formula; space group; case; functional; V/N [Å3/atom]
Pt3Ir5Mo7W; Pm; +2% [001] uniaxial strain; MACE-MPA-0 (machine-learned potential); 15